Computed values

Crystal  System  Method  Remark  Result
Ge(110):H (1 H per top Ge)  etch step (*Ge)(*GeH)2Ge(OH) + HF(g) → (*GeH)2GeF(OH) + *GeH (HF breaking the Ge-Ge back bond), simulation cell of 1.36 nm²  transition-state theory on RPBE//r2SCAN+rVV10  r2SCAN+rVV10 missed its lab check on barriers  log10(r/s⁻¹) for barrier crossing per vacant site from the gas at 1 Torr and 25 °C -21.7; log10(r/s⁻¹) for barrier crossing per vacant site from the gas at 1 Torr and 250 °C -11.0; log10(r/s⁻¹) for barrier crossing per vacant site from the gas at 1 Torr and 600 °C -5.2; base-10 logarithm of the first-order rate constant in s⁻¹ for reaction of the adsorbed reactant at 25 °C -16.6; base-10 logarithm of the first-order rate constant in s⁻¹ for reaction of the adsorbed reactant at 250 °C -4.1
clean GaAs(111)A-2×2  reaction Si2H6(g) → SiH3* + SiH3* (dissociative adsorption; SiH3 goes to the Ga atom and SiH3 to the As atom) at two bonded surface atoms (bare Ga and bare As), 1.66 nm² cell  transition-state theory on HSE06-D3(BJ)//r2SCAN+rVV10  r2SCAN+rVV10 missed its lab check on barriers  log10(rate/s⁻¹) per free site from the gas at 1 Torr, 400 °C -6.2; log10(rate/s⁻¹) per free site from the gas at 1 Torr, 550 °C -4.8; log10(rate/s⁻¹) per free site from the gas at 1 Torr, 700 °C -3.7; log₁₀ of the first-order rate constant for reaction from the adsorbed state, in s⁻¹, at 400 °C 0.1; log₁₀ of the first-order rate constant for reaction from the adsorbed state, in s⁻¹, at 550 °C 2.2; log₁₀ of the first-order rate constant for reaction from the adsorbed state, in s⁻¹, at 700 °C 3.7
bare α-Al2O3(0001) slab  etch step Br2(g) → Br (on 1 Al) + Br (on 1 O), with the surface's O-Al formed (Br2 breaking its Br-Br bond), simulation cell of 1.37 nm²  transition-state theory on RPBE//r2SCAN+rVV10  not checked against measurements  log10(r/s⁻¹) for barrier crossing per vacant site from the gas at 1 Torr and 600 °C -0.3; base-10 logarithm of the first-order rate constant in s⁻¹ for reaction of the adsorbed reactant at 25 °C 1.9; base-10 logarithm of the first-order rate constant in s⁻¹ for reaction of the adsorbed reactant at 250 °C 6.4; base-10 logarithm of the first-order rate constant in s⁻¹ for reaction of the adsorbed reactant at 600 °C 8.8
α-cristobalite SiO2(101) with a single-silanol density of 4.9 nm⁻²  reaction O-InEt2* + NH3 → O-InEt(NH2)* + C2H6 (co-reactant's ligand exchange; following O-H* + InEt3 → O-InEt2* + C2H6; the grafted In is bonded to one O and one OH of the surface), in-plane supercell area of 1.63 nm²  transition-state theory on r2SCAN+rVV10  this method missed its lab check on barriers; a lower path may exist  log10(r/s⁻¹) per free site from the gas at 1 Torr and 100 °C -0.7; log10(r/s⁻¹) per free site from the gas at 1 Torr and 200 °C 0.0; log10(r/s⁻¹) per free site from the gas at 1 Torr and 300 °C 0.5; log10(r/s⁻¹) per free site from the gas at 1 Torr and 400 °C 0.9; log10 of the first-order rate constant in s⁻¹ for barrier crossing from the adsorbed state at 100 °C 0.0; log10 of the first-order rate constant in s⁻¹ for barrier crossing from the adsorbed state at 200 °C 2.8
fluorine-covered silicon (111) surface  reaction H(g) + F* → HF(g) (abstraction by a radical) at a surface Si atom, A = 1.15 nm² per surface cell  transition-state theory on r2SCAN+rVV10  this method missed its lab check on barriers  log10(rate/s⁻¹) per free site from the gas at 1 Torr, 400 °C 0.9; log10(rate/s⁻¹) per free site from the gas at 1 Torr, 600 °C 2.4; log10(rate/s⁻¹) per free site from the gas at 1 Torr, 800 °C 3.3; log10(rate/s⁻¹) per free site from the gas at 1 Torr, 1000 °C 4.0
hydroxylated hexagonal La2O3(0001) (10.0 OH nm⁻²)  reaction O-La(C5H5)2* + H2O → O-La(C5H5)(OH)* + CpH (co-reactant's ligand exchange; following O-H* + LaCp3 → O-La(C5H5)2* + CpH; the grafted La is bonded to one O and two OH of the surface), A = 1.20 nm² per surface cell  transition-state theory on HSE06-D3(BJ)//r2SCAN+rVV10  r2SCAN+rVV10 missed its lab check on barriers; the barrier may be largely the molecule's release from another site; the products lie above the transition state; the reference surface relaxed to a lower form; the surface rearranged as it relaxed  log10(rate/s⁻¹) per free site from the gas at 1 Torr, 200 °C 2.6; log10(rate/s⁻¹) per free site from the gas at 1 Torr, 300 °C 2.6; log10(rate/s⁻¹) per free site from the gas at 1 Torr, 400 °C 2.6; log₁₀ of the first-order rate constant for reaction from the adsorbed state, in s⁻¹, at 100 °C 2.2; log₁₀ of the first-order rate constant for reaction from the adsorbed state, in s⁻¹, at 200 °C 4.6; log₁₀ of the first-order rate constant for reaction from the adsorbed state, in s⁻¹, at 300 °C 6.2
Si3N4 (amorphous, surface F: 4.3 nm⁻², surface NH: 4.3 nm⁻²)  etch step (*N)2(*NH)SiF + HF(g) → (*N)2SiF2···*NH2 (HF adding across the Si-N back bond (to *NH)), Si site, starting neighbours F 1.59 Å, N 1.69 Å, N 1.80 Å, N 1.84 Å, 1.16 nm² surface cell  transition-state theory on rev-vdW-DF2//r2SCAN+rVV10  r2SCAN+rVV10 missed its lab check on barriers; its edge-sharing tetrahedra may be unusually reactive; one patch of a glass that a learned potential made; one site of one small amorphous model; the surface is metastable, as it has a lower form  log10(r/s⁻¹) for barrier crossing per vacant site from the gas at 1 Torr and 25 °C -17.4; log10(r/s⁻¹) for barrier crossing per vacant site from the gas at 1 Torr and 250 °C -8.9; log10(r/s⁻¹) for barrier crossing per vacant site from the gas at 1 Torr and 600 °C -4.4; base-10 logarithm of the first-order rate constant in s⁻¹ for reaction of the adsorbed reactant at 25 °C -15.0; base-10 logarithm of the first-order rate constant in s⁻¹ for reaction of the adsorbed reactant at 250 °C -3.5; base-10 logarithm of the first-order rate constant in s⁻¹ for reaction of the adsorbed reactant at 600 °C 2.7
Cl-covered Ge(001)-2×1  reaction SiH4(g) + Cl* → SiH3* + HCl(g) (exchange with a surface group; the two bonds swap partners) at a surface Sn atom next to Ge, A = 2.56 nm² per surface cell  transition-state theory on r2SCAN+rVV10  not checked against measurements  log10(rate/s⁻¹) per free site from the gas at 1 Torr, 300 °C -9.5; log10(rate/s⁻¹) per free site from the gas at 1 Torr, 400 °C -7.6; log10(rate/s⁻¹) per free site from the gas at 1 Torr, 500 °C -6.1
GaN(0001) with three F for every four top Ga atoms  ligand transfer F* + SiCl4 → Cl* + SiFCl3, which hands Cl to a top Ga atom (originally bonded to 3 N and 3 F), surface area of 1.40 nm² per cell  transition-state theory on rev-vdW-DF2//r2SCAN+rVV10  r2SCAN+rVV10 missed its lab check on barriers; a higher saddle may lie on the way; a lower path may exist; other bonds change too; the polar slab has an unscreened field  log10(rate/s⁻¹) per free site, from the gas at 1 Torr and 350 °C 4.3; log10 of the first-order rate constant in s⁻¹ for reaction of the adsorbed reactant at 150 °C 10.2; log10 of the first-order rate constant in s⁻¹ for reaction of the adsorbed reactant at 250 °C 10.5; log10 of the first-order rate constant in s⁻¹ for reaction of the adsorbed reactant at 350 °C 10.7
m-HfO2(-111) fluorinated to 18.3 F per nm²  ligand transfer F* + SiFCl3 → Cl* + SiF2Cl2, which hands Cl to a top Hf atom (originally bonded to 5 F and 3 O), surface area of 1.31 nm² per cell  transition-state theory on RPBE//r2SCAN+rVV10  r2SCAN+rVV10 missed its lab check on barriers; the barrier may be largely the molecule's release from another site; the starting site has a lower form; the surface is metastable, as it has a lower form  log10(rate/s⁻¹) per free site, from the gas at 1 Torr and 150 °C -21.9; log10(rate/s⁻¹) per free site, from the gas at 1 Torr and 250 °C -17.8; log10(rate/s⁻¹) per free site, from the gas at 1 Torr and 350 °C -14.9
otherwise H-passivated 3C-SiC(001)-2×1  reaction SiH3CH3(g) → SiH2CH3* + H* (dissociative adsorption) at the two atoms of one dimer (bare Si and bare Si), A = 1.52 nm² per surface cell  transition-state theory on r2SCAN+rVV10  this method missed its lab check on barriers  log10(rate/s⁻¹) per free site from the gas at 1 Torr, 1100 °C 3.4; log10(rate/s⁻¹) per free site from the gas at 1 Torr, 1350 °C 3.2; log10(rate/s⁻¹) per free site from the gas at 1 Torr, 1600 °C 3.1; log₁₀ of the first-order rate constant for reaction from the adsorbed state, in s⁻¹, at 1100 °C 12.0; log₁₀ of the first-order rate constant for reaction from the adsorbed state, in s⁻¹, at 1350 °C 12.1; log₁₀ of the first-order rate constant for reaction from the adsorbed state, in s⁻¹, at 1600 °C 12.2
dimerized Si0.5Ge0.5(100)-(2×1) with all dimer atoms singly capped by hydrogen  etch step (*Ge)2(*SiH)Ge• + CCl4(g) → (*Ge)2(*SiH)GeCl + CCl3(g) (the dangling bond taking Cl from CCl4), simulation cell of 1.22 nm²  transition-state theory on HSE06-D3(BJ)//r2SCAN+rVV10  this method missed its lab check on barriers; one random arrangement of the alloy; semilocal DFT tends to lower or remove radicals' barriers  log10(r/s⁻¹) for barrier crossing per vacant site from the gas at 1 Torr and 250 °C 4.5; log10(r/s⁻¹) for barrier crossing per vacant site from the gas at 1 Torr and 600 °C 3.8; base-10 logarithm of the first-order rate constant in s⁻¹ for reaction of the adsorbed reactant at 25 °C 11.2; base-10 logarithm of the first-order rate constant in s⁻¹ for reaction of the adsorbed reactant at 250 °C 11.9; base-10 logarithm of the first-order rate constant in s⁻¹ for reaction of the adsorbed reactant at 600 °C 12.2